Relaxed structures from a DFT study of S on C's site at the C core of the basal 90° Shockley partial in SiC (P63mc)

They can include metastable forms and reference structures, such as a clean host or a free molecule. Learned potentials proposed many of the starting structures, and made any amorphous part.

The defect in the dipole's cell (C447SSi448, charge +2), relaxed in r2SCAN:
896
Lattice="19.5304 -20.1947 -1.4829 17.7455 20.1947 1.5496 0 0 12.3107" pbc="T T T"
C 7.01 -2.971 -0.081
Si 5.327 -2.269 -0.111
C 19.1 -17.97 -0.034
Si 20.889 -17.338 -0.036
C 20.983 -15.45 -0.01
C 15.688 -15.424 -0.014
Si 17.458 -14.799 -0.008
Si 22.771 -14.818 -0.002
C 17.499 -12.907 0.014
C 22.814 -12.92 0.024
Si 15.735 -12.275 0.015
Si 21.039 -12.282 0.022
Si 26.39 -12.309 0.047
C 10.43 -10.416 0.024
C 15.736 -10.396 0.034
C 21.052 -10.39 0.041
Si 13.964 -9.78 0.033
Si 19.271 -9.758 0.041
C 8.65 -7.955 0.004
Si 10.424 -7.363 0.037
C 31.809 -5.317 0.028
Si 6.935 -4.862 -0.032
Si 28.177 -4.574 0.037
C 33.731 -2.812 -0.007
C 28.167 -2.602 0.002
Si 31.96 -2.15 -0.022
C 26.399 -10.396 0.053
Si 24.619 -9.745 0.05
C 13.942 -7.9 0.052
C 19.25 -7.863 0.061
C 24.615 -7.831 0.066
C 29.971 -7.824 0.052
Si 15.698 -7.26 0.06
Si 21.022 -7.23 0.067
Si 26.398 -7.176 0.067
C 10.415 -5.509 0.06
C 15.646 -5.375 0.085
C 20.968 -5.339 0.089
C 26.382 -5.256 0.082
Si 12.147 -4.826 0.082
Si 17.395 -4.728 0.091
Si 22.737 -4.692 0.096
C 12.094 -2.939 0.129
C 17.28 -2.835 0.115
C 22.62 -2.8 0.126
Si 10.339 -2.422 0.145
Si 15.489 -2.22 0.122
Si 20.794 -2.187 0.12
Si 26.223 -2.075 0.133
C 15.264 -0.334 0.149
C 20.577 -0.304 0.139
Si 18.774 0.322 0.129
Si 13.451 0.284 0.185
Si 24.047 0.369 0.196
C 25.841 -0.221 0.302
C 9.933 -0.586 0.438
C 8.392 -0.551 1.063
Si 4.631 0.38 1.164
C 29.618 -0.195 1.303
C 4.411 -2.911 1.43
Si 7.899 -2.4 1.437
Si 2.688 -2.229 1.446
C 2.9 -0.32 1.397
Si 31.405 0.386 1.425
C 4.934 2.201 1.423
Si 6.8 2.772 1.427
Si 18.237 -17.33 1.507
C 23.658 -15.472 1.532
C 18.327 -15.441 1.528
Si 14.83 -14.776 1.528
Si 20.105 -14.808 1.533
Si 7.77 -7.366 1.536
C 7.784 -5.504 1.517
C 30.996 -2.759 1.53
Si 34.659 -2.186 1.526
Si 29.204 -2.051 1.501
C 34.874 -0.292 1.489
Si 36.668 0.335 1.5
C 31.584 2.274 1.498
Si 33.355 2.883 1.512
Si 28.165 3.02 1.526
C 6.825 4.67 1.496
C 28.179 4.869 1.541
Si 29.947 5.45 1.539
Si 10.43 10.442 1.544
C 15.797 12.309 1.531
C 21.098 12.279 1.535
Si 17.578 12.926 1.528
Si 22.871 12.87 1.533
Si 12.239 12.976 1.529
C 17.637 14.822 1.506
C 22.909 14.754 1.507
Si 19.421 15.442 1.498
Si 14.092 15.484 1.504
C 19.544 17.345 1.468
Si 17.794 17.991 1.469
C 14.857 -12.894 1.55
C 20.151 -12.912 1.556
C 25.49 -12.948 1.578
Si 13.091 -12.273 1.551
Si 18.38 -12.28 1.556
Si 23.712 -12.29 1.568
C 13.088 -10.405 1.568
C 18.388 -10.393 1.576
C 23.726 -10.389 1.584
Si 11.314 -9.809 1.566
Si 16.613 -9.764 1.577
Si 21.941 -9.752 1.584
Si 27.291 -9.744 1.595
C 11.303 -7.945 1.577
C 16.588 -7.875 1.597
C 21.928 -7.851 1.603
C 27.295 -7.818 1.602
Si 13.057 -7.301 1.593
Si 18.353 -7.242 1.603
Si 23.706 -7.208 1.608
Si 29.078 -7.169 1.59
C 13.021 -5.424 1.619
C 18.295 -5.355 1.626
C 23.664 -5.311 1.628
C 29.09 -5.236 1.578
Si 9.549 -4.928 1.598
Si 14.758 -4.755 1.628
Si 20.055 -4.714 1.632
Si 30.92 -4.659 1.564
Si 25.444 -4.645 1.632
C 10.534 2.094 1.641
C 15.943 2.203 1.649
C 21.25 2.229 1.647
C 26.43 2.389 1.639
Si 12.334 2.784 1.641
Si 17.708 2.838 1.64
Si 22.988 2.875 1.646
C 12.247 4.68 1.603
C 17.618 4.726 1.611
C 22.922 4.76 1.611
Si 8.636 5.299 1.558
Si 14.033 5.338 1.602
Si 19.383 5.363 1.608
Si 24.665 5.429 1.597
C 8.638 7.222 1.554
C 13.995 7.243 1.579
C 19.34 7.257 1.584
C 24.644 7.3 1.578
C 29.955 7.32 1.559
Si 12.21 7.872 1.568
Si 17.56 7.878 1.579
Si 22.87 7.889 1.58
Si 28.18 7.919 1.563
C 12.207 9.781 1.551
C 17.549 9.77 1.558
C 22.856 9.764 1.563
Si 15.775 10.406 1.551
Si 21.088 10.389 1.557
Si 26.399 10.374 1.565
C 9.558 -3.091 1.658
C 14.657 -2.859 1.66
C 19.935 -2.821 1.656
C 25.35 -2.746 1.669
Si 12.881 -2.266 1.676
Si 18.129 -2.202 1.656
Si 23.486 -2.157 1.67
C 17.922 -0.316 1.67
C 23.219 -0.279 1.722
Si 16.115 0.31 1.681
Si 21.42 0.338 1.683
C 12.604 -0.375 1.757
Si 10.783 0.203 1.842
Si 26.621 0.544 1.883
Si 8.001 0.299 2.718
Si 28.829 0.548 2.807
S 5.666 -0.366 2.879
C 19.1 -17.97 3.044
Si 20.889 -17.338 3.047
Si 6.953 -4.898 3.048
C 7.02 -3.01 2.994
Si 5.279 -2.551 2.993
C 32.233 -0.263 2.978
Si 2.048 0.33 2.959
Si 34.026 0.35 3.022
C 7.756 2.133 2.964
C 2.236 2.212 2.984
C 34.203 2.239 3.048
C 29.007 2.394 3.043
Si 4.036 2.839 2.978
Si 30.764 2.944 3.045
Si 5.932 5.336 3.034
C 14.971 14.84 3.046
C 20.275 14.795 3.045
Si 22.049 15.373 3.025
Si 16.769 15.461 3.041
C 16.889 17.362 3.016
C 20.983 -15.451 3.068
C 15.688 -15.424 3.063
Si 17.459 -14.799 3.07
Si 22.771 -14.818 3.075
C 17.499 -12.907 3.091
C 22.814 -12.92 3.1
Si 15.735 -12.275 3.092
Si 21.039 -12.282 3.099
Si 26.39 -12.309 3.124
C 10.429 -10.416 3.102
C 15.736 -10.396 3.111
C 21.052 -10.39 3.118
C 26.399 -10.396 3.13
Si 13.963 -9.78 3.111
Si 19.271 -9.758 3.119
Si 24.619 -9.745 3.128
C 8.649 -7.953 3.084
C 13.942 -7.9 3.13
C 19.25 -7.863 3.139
C 24.615 -7.831 3.143
C 29.971 -7.824 3.13
Si 10.423 -7.362 3.115
Si 15.698 -7.259 3.138
Si 21.022 -7.23 3.145
Si 26.398 -7.176 3.145
C 10.413 -5.508 3.138
C 31.81 -5.317 3.106
Si 28.177 -4.574 3.115
C 33.731 -2.812 3.071
C 28.167 -2.602 3.08
Si 31.96 -2.15 3.055
Si 9.608 2.752 3.139
C 9.548 4.653 3.117
C 14.941 4.713 3.149
C 25.546 4.831 3.137
C 30.812 4.817 3.073
Si 11.341 5.317 3.133
Si 16.716 5.354 3.145
Si 22.033 5.379 3.146
Si 27.301 5.465 3.091
C 11.317 7.23 3.11
C 16.673 7.252 3.121
C 21.996 7.266 3.123
C 27.295 7.326 3.1
Si 9.535 7.872 3.095
Si 14.888 7.875 3.115
Si 20.221 7.879 3.12
Si 25.521 7.908 3.113
C 9.537 9.79 3.084
C 14.882 9.773 3.094
C 20.206 9.765 3.099
C 25.512 9.772 3.107
Si 13.105 10.419 3.088
Si 18.435 10.397 3.093
Si 23.738 10.377 3.1
C 13.124 12.33 3.071
C 18.452 12.295 3.071
C 23.739 12.256 3.08
Si 14.916 12.943 3.066
Si 20.225 12.901 3.069
C 15.645 -5.375 3.163
C 20.968 -5.339 3.166
C 26.382 -5.256 3.159
Si 12.143 -4.821 3.16
Si 17.395 -4.728 3.169
Si 22.737 -4.692 3.174
C 12.082 -2.927 3.205
C 17.279 -2.835 3.193
C 22.62 -2.799 3.204
Si 10.322 -2.412 3.217
Si 15.488 -2.219 3.203
Si 20.794 -2.187 3.198
Si 26.223 -2.075 3.211
C 15.259 -0.333 3.23
C 20.577 -0.304 3.217
Si 18.774 0.323 3.207
C 13.254 2.175 3.198
C 18.608 2.215 3.183
C 23.867 2.259 3.191
Si 15.032 2.823 3.183
Si 20.36 2.85 3.18
Si 25.57 2.969 3.176
C 20.277 4.737 3.152
Si 13.445 0.285 3.277
Si 24.047 0.369 3.274
C 25.841 -0.22 3.38
C 9.896 -0.547 3.506
C 8.263 -0.584 4.238
C 29.618 -0.195 4.381
Si 7.886 -2.423 4.534
Si 2.684 -2.232 4.541
C 2.891 -0.322 4.509
Si 31.405 0.386 4.503
C 4.93 2.202 4.521
Si 6.801 2.77 4.527
C 19.548 17.348 4.55
Si 17.795 17.992 4.549
C 18.001 19.89 4.522
Si 18.236 -17.33 4.586
C 23.655 -15.459 4.613
C 18.327 -15.441 4.605
Si 14.83 -14.776 4.606
Si 20.105 -14.807 4.611
C 14.857 -12.893 4.628
C 20.151 -12.912 4.633
Si 13.091 -12.273 4.629
Si 18.38 -12.28 4.634
Si 23.712 -12.29 4.646
C 13.088 -10.405 4.646
Si 11.314 -9.809 4.644
Si 7.771 -7.365 4.621
C 7.784 -5.501 4.607
Si 30.92 -4.659 4.642
C 4.407 -2.916 4.56
C 30.996 -2.759 4.608
Si 34.659 -2.186 4.604
Si 29.204 -2.051 4.578
C 34.874 -0.292 4.566
Si 36.668 0.335 4.579
C 31.585 2.275 4.576
Si 33.355 2.883 4.589
Si 28.165 3.02 4.603
C 6.826 4.669 4.569
C 28.179 4.869 4.619
Si 8.636 5.299 4.641
Si 29.947 5.45 4.617
C 8.638 7.222 4.633
C 29.954 7.32 4.637
Si 12.209 7.872 4.649
Si 28.18 7.919 4.641
C 12.207 9.781 4.63
C 17.549 9.769 4.636
C 22.856 9.764 4.642
Si 10.43 10.442 4.622
Si 15.775 10.406 4.63
Si 21.087 10.388 4.635
Si 26.399 10.374 4.644
C 15.797 12.309 4.609
C 21.096 12.279 4.614
Si 17.578 12.925 4.607
Si 22.869 12.868 4.615
Si 12.239 12.976 4.607
C 17.638 14.822 4.585
C 22.905 14.762 4.592
Si 19.423 15.439 4.581
Si 14.092 15.484 4.582
C 25.49 -12.946 4.654
C 18.388 -10.393 4.654
C 23.725 -10.389 4.662
Si 16.613 -9.764 4.654
Si 21.941 -9.752 4.662
Si 27.291 -9.744 4.673
C 11.302 -7.944 4.655
C 16.588 -7.875 4.674
C 21.928 -7.851 4.68
C 27.295 -7.819 4.68
Si 13.056 -7.299 4.67
Si 18.353 -7.242 4.681
Si 23.706 -7.208 4.685
Si 29.078 -7.169 4.668
C 13.019 -5.422 4.696
C 18.295 -5.355 4.703
C 23.664 -5.31 4.706
C 29.09 -5.236 4.655
Si 9.551 -4.923 4.679
Si 14.755 -4.753 4.706
Si 20.055 -4.713 4.71
Si 25.444 -4.645 4.709
C 9.56 -3.081 4.736
C 14.65 -2.858 4.737
C 19.934 -2.821 4.734
C 25.35 -2.746 4.747
Si 18.129 -2.202 4.734
Si 23.486 -2.157 4.747
C 17.922 -0.316 4.748
Si 4.614 0.379 4.662
C 10.521 2.101 4.725
C 15.943 2.203 4.727
C 21.25 2.229 4.724
C 26.43 2.389 4.717
Si 12.324 2.781 4.726
Si 17.708 2.838 4.718
Si 22.989 2.875 4.724
C 12.245 4.679 4.682
C 17.618 4.726 4.689
C 22.922 4.76 4.689
Si 14.031 5.337 4.682
Si 19.383 5.363 4.686
Si 24.665 5.429 4.675
C 13.995 7.242 4.657
C 19.34 7.257 4.662
C 24.644 7.3 4.656
Si 17.56 7.877 4.657
Si 22.87 7.889 4.658
Si 12.871 -2.26 4.757
C 12.57 -0.374 4.836
C 23.219 -0.279 4.799
Si 16.114 0.31 4.76
Si 21.42 0.338 4.76
Si 10.713 0.206 4.969
Si 26.622 0.544 4.961
Si 7.476 0.219 5.86
Si 28.829 0.548 5.884
C 5.6 -0.369 5.994
C 19.098 -17.969 6.122
Si 20.888 -17.337 6.127
C 15.688 -15.424 6.141
C 20.982 -15.448 6.146
Si 17.458 -14.799 6.147
Si 6.932 -4.868 6.13
C 7.002 -2.985 6.078
C 33.731 -2.812 6.149
Si 5.321 -2.274 6.076
Si 31.96 -2.15 6.133
C 32.233 -0.263 6.055
Si 2.027 0.327 6.067
Si 34.027 0.35 6.1
C 7.686 2.102 6.052
C 2.235 2.215 6.065
C 34.203 2.239 6.126
C 29.007 2.394 6.12
Si 4.039 2.859 6.081
Si 30.764 2.944 6.122
Si 5.933 5.339 6.114
C 13.124 12.329 6.149
C 18.452 12.294 6.149
Si 14.916 12.943 6.145
Si 20.225 12.901 6.149
C 14.971 14.84 6.124
C 20.275 14.794 6.127
Si 22.049 15.37 6.142
Si 16.769 15.461 6.12
C 16.889 17.362 6.094
Si 22.77 -14.814 6.157
C 17.499 -12.907 6.169
C 22.814 -12.917 6.179
Si 15.735 -12.275 6.17
Si 21.038 -12.281 6.177
Si 26.39 -12.309 6.202
C 10.43 -10.416 6.18
C 15.736 -10.396 6.189
C 21.051 -10.389 6.196
C 26.399 -10.396 6.208
Si 13.963 -9.779 6.189
Si 19.271 -9.758 6.197
Si 24.619 -9.744 6.205
C 8.649 -7.955 6.164
C 13.941 -7.899 6.206
C 19.25 -7.863 6.216
C 24.615 -7.83 6.221
C 29.971 -7.824 6.208
Si 10.423 -7.361 6.194
Si 15.698 -7.259 6.216
Si 21.022 -7.229 6.222
Si 26.398 -7.176 6.222
C 10.413 -5.507 6.217
C 15.644 -5.374 6.24
C 20.968 -5.339 6.244
C 26.382 -5.256 6.237
C 31.809 -5.317 6.183
Si 12.143 -4.82 6.24
Si 17.394 -4.727 6.246
Si 28.177 -4.574 6.192
C 28.167 -2.602 6.157
Si 9.558 2.703 6.221
C 9.531 4.629 6.196
C 14.94 4.711 6.227
C 20.277 4.737 6.229
C 25.546 4.831 6.214
C 30.812 4.817 6.15
Si 11.329 5.304 6.211
Si 16.715 5.354 6.223
Si 22.033 5.379 6.224
Si 27.301 5.465 6.169
C 11.312 7.223 6.188
C 16.673 7.252 6.199
C 21.996 7.266 6.201
C 27.296 7.326 6.178
Si 9.534 7.871 6.174
Si 14.888 7.874 6.193
Si 20.22 7.879 6.198
Si 25.521 7.908 6.191
C 9.537 9.79 6.161
C 14.882 9.773 6.172
C 20.206 9.765 6.177
C 25.512 9.772 6.185
Si 13.105 10.419 6.166
Si 18.435 10.397 6.171
Si 23.738 10.377 6.178
C 23.739 12.256 6.16
Si 22.737 -4.692 6.251
C 12.083 -2.932 6.285
C 17.277 -2.835 6.27
C 22.62 -2.799 6.281
Si 10.325 -2.405 6.312
Si 15.485 -2.219 6.279
Si 20.794 -2.187 6.275
Si 26.223 -2.075 6.288
C 15.254 -0.333 6.305
C 20.577 -0.304 6.295
Si 18.774 0.323 6.284
C 13.251 2.172 6.276
C 18.608 2.215 6.261
C 23.867 2.259 6.269
Si 15.029 2.82 6.261
Si 20.361 2.85 6.258
Si 25.57 2.969 6.253
Si 13.432 0.28 6.351
Si 24.047 0.369 6.352
C 25.841 -0.22 6.457
C 9.893 -0.568 6.602
C 8.303 -0.562 7.265
C 29.618 -0.195 7.458
C 4.426 -2.883 7.613
Si 7.891 -2.397 7.604
Si 2.699 -2.221 7.615
C 2.917 -0.32 7.576
C 34.87 -0.292 7.646
Si 4.736 0.299 7.562
Si 31.405 0.386 7.58
C 4.932 2.186 7.593
Si 6.776 2.777 7.602
C 19.542 17.344 7.633
Si 17.793 17.991 7.631
C 17.987 19.889 7.605
Si 18.235 -17.329 7.663
C 23.655 -15.466 7.688
C 18.326 -15.44 7.683
Si 14.831 -14.776 7.684
Si 20.104 -14.805 7.688
C 14.857 -12.894 7.705
C 20.15 -12.911 7.711
C 25.488 -12.943 7.733
Si 13.091 -12.272 7.707
Si 18.38 -12.28 7.712
Si 23.712 -12.287 7.724
C 13.088 -10.405 7.723
C 18.388 -10.393 7.731
C 23.725 -10.387 7.74
Si 11.314 -9.809 7.722
Si 16.613 -9.764 7.732
Si 21.941 -9.751 7.739
C 11.303 -7.945 7.732
Si 7.768 -7.359 7.696
Si 13.056 -7.3 7.747
Si 29.077 -7.169 7.746
C 7.779 -5.497 7.679
C 29.09 -5.236 7.733
Si 30.92 -4.659 7.719
C 30.995 -2.759 7.685
Si 34.658 -2.186 7.682
Si 29.204 -2.051 7.656
Si 36.663 0.335 7.662
C 31.584 2.275 7.653
Si 33.355 2.883 7.667
Si 28.165 3.02 7.681
C 6.821 4.677 7.65
C 28.179 4.869 7.697
Si 8.631 5.294 7.718
Si 29.947 5.45 7.694
C 8.637 7.22 7.711
C 13.993 7.24 7.734
C 19.34 7.256 7.74
C 24.644 7.3 7.734
C 29.955 7.32 7.715
Si 12.207 7.868 7.726
Si 17.56 7.877 7.735
Si 22.87 7.889 7.736
Si 28.18 7.919 7.718
C 12.206 9.779 7.707
C 17.549 9.769 7.714
C 22.856 9.764 7.72
Si 10.43 10.441 7.7
Si 15.775 10.406 7.708
Si 21.087 10.388 7.714
Si 26.399 10.374 7.723
C 15.796 12.309 7.687
C 21.097 12.278 7.692
Si 17.578 12.926 7.685
Si 22.87 12.868 7.697
Si 12.239 12.975 7.685
C 22.907 14.75 7.677
C 17.637 14.822 7.663
Si 19.421 15.441 7.663
Si 14.092 15.484 7.659
Si 27.291 -9.744 7.75
C 16.588 -7.874 7.751
C 21.927 -7.85 7.758
C 27.295 -7.819 7.758
Si 18.352 -7.242 7.758
Si 23.706 -7.208 7.763
C 13.02 -5.424 7.774
C 18.295 -5.355 7.78
C 23.664 -5.31 7.784
Si 9.545 -4.922 7.757
Si 14.755 -4.753 7.784
Si 20.055 -4.713 7.787
Si 25.444 -4.645 7.787
C 9.556 -3.087 7.818
C 14.652 -2.859 7.815
C 19.934 -2.821 7.811
C 25.35 -2.746 7.825
Si 12.873 -2.261 7.835
Si 18.128 -2.202 7.81
Si 23.486 -2.157 7.825
C 17.921 -0.316 7.824
Si 16.112 0.309 7.835
Si 21.42 0.337 7.838
C 10.514 2.087 7.802
C 15.942 2.202 7.804
C 21.25 2.229 7.802
C 26.43 2.389 7.794
Si 12.314 2.774 7.801
Si 17.707 2.837 7.795
Si 22.989 2.875 7.801
C 12.24 4.674 7.759
C 17.617 4.726 7.767
C 22.922 4.76 7.767
Si 14.027 5.334 7.759
Si 19.383 5.363 7.763
Si 24.665 5.429 7.752
C 12.576 -0.377 7.916
C 23.219 -0.279 7.877
Si 10.712 0.189 8.043
Si 26.622 0.544 8.039
Si 7.496 0.211 8.908
C 5.62 -0.365 9.038
Si 28.829 0.548 8.962
Si 5.328 -2.263 9.136
C 32.231 -0.263 9.133
Si 2.052 0.324 9.12
C 7.686 2.105 9.124
C 2.235 2.214 9.14
Si 4.044 2.839 9.136
C 19.098 -17.969 9.199
Si 20.888 -17.337 9.196
C 15.688 -15.424 9.219
C 20.981 -15.448 9.223
Si 17.458 -14.799 9.225
Si 22.769 -14.813 9.227
C 17.499 -12.907 9.247
Si 15.735 -12.275 9.248
C 8.649 -7.952 9.24
Si 6.933 -4.86 9.203
C 7.008 -2.981 9.152
C 33.73 -2.812 9.227
C 28.167 -2.602 9.235
Si 31.959 -2.15 9.211
Si 34.023 0.35 9.178
C 34.201 2.239 9.204
C 29.007 2.394 9.198
Si 30.764 2.943 9.2
C 30.812 4.817 9.228
Si 5.929 5.341 9.19
Si 27.301 5.465 9.247
C 9.537 9.789 9.239
C 14.882 9.772 9.249
Si 13.104 10.418 9.243
Si 18.437 10.399 9.249
C 13.124 12.329 9.226
C 18.454 12.297 9.227
C 23.74 12.254 9.239
Si 14.915 12.943 9.222
Si 20.229 12.909 9.227
C 14.971 14.84 9.202
C 20.283 14.803 9.203
Si 22.061 15.408 9.205
Si 16.768 15.461 9.199
C 16.887 17.361 9.173
C 22.814 -12.916 9.256
Si 21.038 -12.28 9.255
Si 26.39 -12.309 9.279
C 10.429 -10.416 9.257
C 15.736 -10.396 9.266
C 21.051 -10.389 9.274
C 26.399 -10.396 9.286
Si 13.964 -9.78 9.266
Si 19.271 -9.758 9.274
Si 24.619 -9.744 9.283
C 13.942 -7.9 9.284
C 19.25 -7.863 9.294
C 24.615 -7.83 9.299
C 29.971 -7.825 9.285
Si 10.423 -7.361 9.271
Si 15.698 -7.259 9.293
Si 21.022 -7.229 9.3
Si 26.398 -7.176 9.3
C 10.413 -5.508 9.294
C 15.645 -5.375 9.317
C 20.968 -5.339 9.321
C 26.382 -5.256 9.315
C 31.809 -5.317 9.261
Si 12.143 -4.822 9.316
Si 17.395 -4.728 9.323
Si 22.737 -4.692 9.329
Si 28.177 -4.574 9.27
C 17.279 -2.835 9.347
C 18.608 2.214 9.338
C 23.867 2.259 9.347
Si 9.553 2.699 9.292
Si 15.028 2.82 9.337
Si 20.361 2.85 9.335
Si 25.57 2.969 9.331
C 9.53 4.627 9.273
C 14.939 4.711 9.303
C 20.278 4.736 9.307
C 25.546 4.831 9.292
Si 11.327 5.302 9.288
Si 16.715 5.353 9.3
Si 22.033 5.379 9.301
C 11.312 7.222 9.266
C 16.672 7.251 9.277
C 21.996 7.266 9.278
C 27.296 7.326 9.256
Si 9.533 7.87 9.25
Si 14.887 7.874 9.27
Si 20.221 7.879 9.275
Si 25.521 7.908 9.269
C 20.206 9.765 9.255
C 25.512 9.771 9.263
Si 23.739 10.377 9.257
C 12.085 -2.934 9.363
C 22.62 -2.8 9.359
Si 10.326 -2.41 9.386
Si 15.487 -2.219 9.355
Si 20.794 -2.187 9.353
Si 26.223 -2.075 9.366
C 15.258 -0.333 9.382
C 20.577 -0.304 9.372
Si 13.438 0.28 9.424
Si 18.774 0.322 9.361
Si 24.047 0.369 9.43
C 13.251 2.171 9.351
C 25.841 -0.22 9.535
C 9.898 -0.574 9.682
C 8.311 -0.558 10.336
C 29.617 -0.195 10.536
C 2.924 -0.319 10.645
Si 4.748 0.297 10.574
Si 18.236 -17.329 10.74
C 4.429 -2.88 10.684
Si 7.894 -2.394 10.671
Si 2.701 -2.22 10.684
Si 29.204 -2.051 10.734
C 34.87 -0.292 10.721
Si 36.663 0.335 10.73
Si 31.405 0.386 10.658
C 4.935 2.186 10.663
C 31.584 2.275 10.731
Si 6.779 2.778 10.666
Si 33.355 2.883 10.745
C 6.821 4.678 10.727
C 17.639 14.822 10.74
C 22.907 14.759 10.747
Si 19.424 15.444 10.736
Si 14.091 15.484 10.737
C 19.546 17.346 10.706
Si 17.798 17.993 10.706
C 17.996 19.89 10.679
C 23.655 -15.459 10.763
C 18.327 -15.441 10.761
Si 14.83 -14.776 10.761
Si 20.104 -14.807 10.766
C 14.857 -12.894 10.783
C 20.151 -12.912 10.789
C 25.49 -12.945 10.812
Si 13.091 -12.273 10.784
Si 18.38 -12.28 10.79
Si 23.712 -12.29 10.801
C 13.089 -10.405 10.801
C 18.388 -10.393 10.809
C 23.725 -10.389 10.818
Si 11.315 -9.809 10.799
Si 16.613 -9.764 10.809
Si 21.941 -9.752 10.817
Si 27.291 -9.744 10.828
C 11.303 -7.945 10.809
C 16.588 -7.875 10.829
C 21.928 -7.85 10.836
C 27.295 -7.819 10.835
Si 7.768 -7.358 10.772
Si 13.057 -7.301 10.825
Si 18.353 -7.242 10.836
Si 23.706 -7.208 10.841
Si 29.077 -7.169 10.823
C 7.779 -5.495 10.756
C 29.09 -5.236 10.811
Si 9.545 -4.923 10.833
Si 30.92 -4.659 10.797
C 30.995 -2.759 10.763
Si 34.658 -2.186 10.758
Si 28.165 3.02 10.759
C 12.242 4.675 10.836
C 17.618 4.726 10.844
C 22.922 4.76 10.844
C 28.179 4.868 10.774
Si 8.631 5.294 10.792
Si 14.028 5.335 10.835
Si 19.383 5.363 10.841
Si 24.665 5.428 10.83
Si 29.947 5.45 10.772
C 8.637 7.221 10.788
C 13.994 7.241 10.812
C 19.34 7.257 10.817
C 24.643 7.3 10.811
C 29.955 7.32 10.792
Si 12.207 7.868 10.802
Si 17.56 7.878 10.812
Si 22.87 7.889 10.813
Si 28.18 7.919 10.796
C 12.206 9.779 10.784
C 17.55 9.77 10.791
C 22.856 9.763 10.797
Si 10.43 10.441 10.777
Si 15.775 10.406 10.785
Si 21.088 10.39 10.791
Si 26.399 10.375 10.8
C 15.797 12.309 10.764
C 21.098 12.28 10.769
Si 17.579 12.927 10.762
Si 22.87 12.877 10.77
Si 12.239 12.975 10.762
C 13.021 -5.426 10.85
C 18.295 -5.355 10.858
C 23.664 -5.31 10.861
Si 14.757 -4.754 10.861
Si 20.055 -4.714 10.865
Si 25.444 -4.645 10.865
C 9.558 -3.089 10.896
C 14.656 -2.86 10.892
C 19.935 -2.821 10.889
C 25.35 -2.746 10.902
Si 12.878 -2.264 10.909
Si 18.129 -2.202 10.888
Si 23.486 -2.157 10.903
C 17.923 -0.317 10.901
Si 16.116 0.31 10.911
Si 21.42 0.337 10.915
C 10.519 2.085 10.877
C 15.944 2.202 10.88
C 21.25 2.228 10.879
C 26.43 2.389 10.872
Si 12.317 2.776 10.876
Si 17.708 2.837 10.872
Si 22.988 2.875 10.879
C 12.588 -0.378 10.991
C 23.219 -0.279 10.954
Si 10.732 0.186 11.107
Si 26.621 0.544 11.117
Si 7.512 0.224 11.966
Si 28.829 0.548 12.04
C 5.622 -0.363 12.09
C 32.233 -0.263 12.211
Si 2.03 0.326 12.171
C 7.693 2.108 12.196
C 2.236 2.215 12.214
Si 4.041 2.86 12.191
C 16.887 17.361 12.248
Si 34.026 0.35 12.256
C 34.202 2.239 12.282
C 29.007 2.394 12.276
Si 30.764 2.944 12.278
C 30.812 4.817 12.306
Si 5.933 5.34 12.267
Si 27.301 5.465 12.324
C 11.313 7.223 12.344
C 27.296 7.326 12.333
Si 9.534 7.871 12.327
Si 14.888 7.875 12.347
Si 25.521 7.908 12.346
C 9.537 9.79 12.317
C 14.882 9.773 12.327
C 20.206 9.765 12.332
C 25.512 9.771 12.339
Si 13.105 10.419 12.32
Si 18.437 10.399 12.326
Si 23.739 10.378 12.332
C 13.124 12.329 12.303
C 18.455 12.297 12.304
C 23.74 12.254 12.312
Si 14.915 12.943 12.299
Si 20.23 12.909 12.302
C 14.971 14.84 12.279
C 20.284 14.803 12.279
Si 22.062 15.41 12.273
Si 16.768 15.461 12.274
C 13.257 2.174 12.426
C 18.608 2.215 12.416
C 23.867 2.259 12.424
Si 9.564 2.707 12.362
Si 15.034 2.822 12.413
Si 20.36 2.85 12.413
Si 25.57 2.969 12.409
C 9.534 4.63 12.35
C 14.941 4.712 12.38
C 20.277 4.736 12.385
C 25.546 4.831 12.37
Si 11.331 5.305 12.364
Si 16.716 5.354 12.377
Si 22.033 5.379 12.379
C 16.673 7.252 12.354
C 21.996 7.266 12.356
Si 20.221 7.879 12.353
C 17.988 19.89 13.751
